DFT results

Within HSE06+D3, a sheet of Sc2CF2 (R-3m) (3 layers) is found to have a computed band gap of 1.9 eV.